HSE06 on r2SCAN geometries run on amorphous InGaZnO₄ generated with a cooling rate of 270 K/ps, O atom (bonded to 1 In, 2 Ga and 1 Zn; 3.08 Å from the defect) at an O vacancy (charge 0; the missing O was bonded to 2 In and 1 Ga; nearest metals Ga at 1.6 Å, In at 1.7 Å, In at 2.5 Å, In at 3.5 Å and In at 3.5 Å) (remark: such values missed their lab check; a learned potential made the glass) finished: ¹⁷O quadrupole coupling constant (C_Q) = -0.57 MHz